Simulation summary

triclinic SrCl6F2 in P-1 by r2SCAN+rVV10 => electron mass within layers 0.34 m_e, electron density of states mass 3.2 m_e, effective density of conduction states at 300 K 1.4e+20 per cm³, distance to the next conduction band 1.14 eV, hole mass 0.88 m_e, hole mass within layers 0.59 m_e
monoclinic Cd2SnBr6 in C2/m by r2SCAN+rVV10 => electron mass within layers 0.53 m_e, electron density of states mass 0.60 m_e, effective density of conduction states at 300 K 1.2e+19 per cm³, distance to the next conduction band 0.49 eV, hole mass 1.4 m_e, hole mass within layers 1.6 m_e
monoclinic GdPSeS3 in P21/m by r2SCAN+rVV10 => electron mass within layers 0.99 m_e, electron density of states mass 2.4 m_e, effective density of conduction states at 300 K 9.1e+19 per cm³, distance to the next conduction band of its spin 0.20 eV, hole mass 0.75 m_e, hole mass within layers 0.60 m_e
monoclinic C7H4O2SZn in C2/c by r2SCAN+rVV10 => electron mass within layers 3.7 m_e, electron density of states mass 2.5 m_e, effective density of conduction states at 300 K 1e+20 per cm³, distance to the next conduction band 0.13 eV, hole mass 4.0 m_e, hole mass within layers 2.7 m_e
Pt2SnO6 in C2/m by r2SCAN+rVV10 => electron mass within layers 1.0 m_e, electron density of states mass 1.7 m_e, effective density of conduction states at 300 K 5.5e+19 per cm³, distance to the next conduction band 0.07 eV, hole mass 2.5 m_e, hole mass within layers 1.8 m_e
triclinic CoOs2F12 in P-1 by r2SCAN+U+rVV10 => electron mass within layers 16 m_e, electron density of states mass 18 m_e, effective density of conduction states at 300 K 1.8e+21 per cm³, distance to the next conduction band of its spin 0.01 eV, hole mass 17 m_e, hole mass within layers 12 m_e
orthorhombic AgSeH in Aem2 by r2SCAN+rVV10 => electron mass within layers 0.32 m_e, electron density of states mass 0.39 m_e, effective density of conduction states at 300 K 6e+18 per cm³, distance to the next conduction band 0.23 eV, hole mass 0.46 m_e, hole mass within layers 0.36 m_e
orthorhombic AgSbS2 in Pnma by r²SCAN => electron mass within layers 0.31 m_e, electron density of states mass 1.1 m_e, effective density of conduction states at 300 K 2.9e+19 per cm³, distance to the next conduction band 0.00 eV, hole mass 1.9 m_e, hole mass within layers 2.7 m_e
orthorhombic YGaS3 in Ama2 by r2SCAN+rVV10 => electron mass within layers 0.41 m_e, electron density of states mass 1.4 m_e, effective density of conduction states at 300 K 4.1e+19 per cm³, distance to the next conduction band 0.09 eV, hole mass 1.4 m_e, hole mass within layers 2.9 m_e
orthorhombic Hg2AsBr in Pmma by r2SCAN+rVV10 => electron mass within layers 0.084 m_e, electron density of states mass 0.15 m_e, effective density of conduction states at 300 K 1.4e+18 per cm³, distance to the next conduction band 0.89 eV, hole mass 0.47 m_e, hole mass within layers 0.33 m_e
orthorhombic ZrSiTe4 in Cmc21 by r2SCAN+rVV10 => electron mass within layers 0.43 m_e, electron density of states mass 0.80 m_e, effective density of conduction states at 300 K 1.8e+19 per cm³, distance to the next conduction band 0.00 eV, hole mass 0.58 m_e, hole mass within layers 0.56 m_e
orthorhombic C18H10FeN6Ni in Pnnm by r2SCAN+rVV10 => electron mass within layers 3.6 m_e, electron density of states mass 2.9 m_e, effective density of conduction states at 300 K 1.2e+20 per cm³, distance to the next conduction band 0.01 eV, hole mass 3.5 m_e, hole mass within layers 2.3 m_e
C12H14Cu3N16O6 in P-1 by r2SCAN+rVV10 => electron mass within layers 5.2 m_e, electron density of states mass 4.1 m_e, effective density of conduction states at 300 K 2.1e+20 per cm³, distance to the next conduction band of its spin 0.04 eV, distance to the conduction bottom of the other spin 1.20 eV, hole mass 3.5 m_e
monoclinic KFe2I8 in C2/m by r2SCAN+U+rVV10 => electron mass within layers 4.9 m_e, electron density of states mass 6.9 m_e, effective density of conduction states at 300 K 4.6e+20 per cm³, distance to the next conduction band of its spin 0.38 eV, hole mass 4.1 m_e, hole mass within layers 6.4 m_e
monoclinic C4H2CuN2O2 in C2/c by r2SCAN+rVV10 => electron mass within layers 13 m_e, electron density of states mass 20 m_e, effective density of conduction states at 300 K 2.2e+21 per cm³, distance to the next conduction band of its spin 0.00 eV, hole mass 15 m_e, hole mass within layers 10 m_e
NiH2I2 in C2/m by r2SCAN+U+rVV10 => electron mass within layers 2.2 m_e, electron density of states mass 7.8 m_e, effective density of conduction states at 300 K 5.4e+20 per cm³, distance to the next conduction band of its spin 0.00 eV, hole mass 0.84 m_e, hole mass within layers 0.56 m_e
Hg3USe2F6 in C2/m by r2SCAN+rVV10 => electron mass within layers 2.4 m_e, electron density of states mass 5.3 m_e, effective density of conduction states at 300 K 3e+20 per cm³, distance to the next conduction band of its spin 0.04 eV, hole mass 2.6 m_e, hole mass within layers 2.2 m_e
monoclinic Sb3O4F in Cc by r2SCAN+rVV10 => electron mass within layers 1.2 m_e, electron density of states mass 1.8 m_e, effective density of conduction states at 300 K 6e+19 per cm³, distance to the next conduction band 0.30 eV, hole mass 5.6 m_e, hole mass within layers 3.8 m_e
orthorhombic CuSO4 in Pban by r2SCAN+rVV10 => electron mass within layers 6.1 m_e, electron density of states mass 9.3 m_e, effective density of conduction states at 300 K 7.1e+20 per cm³, distance to the next conduction band of its spin 0.00 eV, hole mass 5.0 m_e, hole mass within layers 3.7 m_e
triclinic Sm(NH2SO3)3·H2O in P-1 by r2SCAN+rVV10 => electron mass within layers 2.0 m_e, electron density of states mass 1.9 m_e, effective density of conduction states at 300 K 6.5e+19 per cm³, distance to the next conduction band 0.52 eV, hole mass 16 m_e, hole mass within layers 18 m_e
triclinic C12H10Cu3I3N6 in P-1 by r2SCAN+rVV10 => electron mass within layers 8.3 m_e, electron density of states mass 6.6 m_e, effective density of conduction states at 300 K 4.3e+20 per cm³, distance to the next conduction band 0.01 eV, hole mass 5.7 m_e, hole mass within layers 3.9 m_e
orthorhombic C18H10FeN6Pd in Pnnm by r2SCAN+rVV10 => electron mass within layers 4.2 m_e, electron density of states mass 3.3 m_e, effective density of conduction states at 300 K 1.5e+20 per cm³, distance to the next conduction band 0.00 eV, hole mass 4.0 m_e, hole mass within layers 2.7 m_e